DFT results

With PBE0-D3(BJ)//ωB97X-D3(BJ), we obtain for an intermediate of the gas-phase ligand exchange Hf(N(CH3)2)3Cp + AlH3 → HfH(N(CH3)2)3 + AlH2Cp (singlet, with both the old and the new bonds) (remark: not checked against measurements) an enthalpy at 298 K relative to the separated reactants of -34.2 kJ/mol.
With r²SCAN-D4//ωB97X-D3(BJ), we obtain for the entrance-channel complex for gas-phase formation of Nb(SiCl2CH3)(CH3)2Cl2 from Nb(CH3)3Cl2 and SiCl2 by insertion (singlet) (remark: not checked against measurements) an enthalpy at 298 K relative to the separated reactants of -17.1 kJ/mol.
Calculations on the product complex of the gas-phase ligand exchange WBr5 + Al(CH3)3 → W(CH3)Br4 + Al(CH3)2Br (doublet) with PBE0-D3(BJ)//ωB97X-D3(BJ) (remark: not checked against measurements; strong spin-orbit coupling is left out) yield an enthalpy at 298 K relative to the separated reactants of -146.6 kJ/mol.
Calculations on the product complex of the gas-phase protolysis Co(EtCp)2 + HI → Co(EtCp)I + EtCpH (doublet; EtCpH: 1-ethylcyclopentadiene) with PBE0-D3(BJ)//ωB97X-D3(BJ) (remark: not checked against measurements) yield an enthalpy at 298 K relative to the separated reactants of -62.1 kJ/mol.
Calculations on the post-reactive complex in the gas-phase reaction of Mo(CH2CHCH2)4 with HI to give Mo(CH2CHCH2)3I and CH3CHCH2 (singlet) with ωB97M-V//ωB97X-D3(BJ) (remark: not checked against measurements) yield an enthalpy at 298 K relative to the separated reactants of -93.7 kJ/mol.
With ωB97M-V//ωB97X-D3(BJ), we obtain for the reactant complex of the gas-phase abstraction Rh(MeCp)(chd) + NH2 → Rh(cyclo[C(CH2)CHCHCHCH])(chd) + NH3 (doublet; chd: 1,3-cyclohexadiene) (remark: not checked against measurements) an enthalpy at 298 K relative to the separated reactants of -0.6 kJ/mol.
With r²SCAN-D4//ωB97X-D3(BJ), we obtain for the reactant complex of the gas-phase protolysis Al(C2H5)2I + HI → Al(C2H5)I2 + C2H6 (singlet) (remark: not checked against measurements) an enthalpy at 298 K relative to the separated reactants of -22.5 kJ/mol.
Calculations on the reactant-side complex (gas-phase protolysis, Ti(NH2)I3 + NH3 → Ti(NH2)2I2 + HI) (singlet) with PBE0-D3(BJ)//ωB97X-D3(BJ) (remark: not checked against measurements) yield an enthalpy at 298 K relative to the separated reactants of -70.0 kJ/mol.